Simulation summary

Within rev-vdW-DF2//r2SCAN+rVV10, the reaction O-H* + SiHCl3 → O-SiHCl2* + HCl on amorphous Al2O3 with 7.2×10¹⁴ OH/cm² (1.11 nm² cell) (remark: r2SCAN+rVV10 missed its lab check on barriers; a lower path may exist; an adduct forms first, over the path's highest saddle; one patch of a glass that a learned potential made; the slab has a lower form) is found to have a transition-state energy of an earlier step on adsorption (relative to the separated reactants) of -0.30 eV.